{"formula": "MnSbS₃", "sg": "R3̄, No. 148", "case": "neutral S-on-Sb antisite defect, 30 atoms per supercell", "xc": "rVV10", "total magnetic moment per cell [μ_B]": 1, "largest single-site spin moment (m_max) [μ_B]": 2.549}
{"formula": "Zr2RuFeSe2", "sg": "R3m", "xc": "RPBE", "calculated band-gap energy [eV]": 0.00}
{"formula": "δ-MoN", "sg": "P63mc", "case": "Sb substituting for Mo (site 2 of 2), 1 in 16", "xc": "PBEsol", "substitution energy E_sub [eV]": 5.72}
{"formula": "hcp Cd", "sg": "P63/mmc", "xc": "PBEsol", "a [angstrom]": 2.959, "unit-cell edge length c [angstrom]": 5.541, "density [g cm⁻³]": 8.887, "mean nearest-neighbor separation [angstrom]": 2.959, "average distance from Cd to its 12 nearest neighbors [angstrom]": 3.107, "lab value": "a = 2.98 Å, density 8.65 g/cm³ (hexagonal, 298 K)"}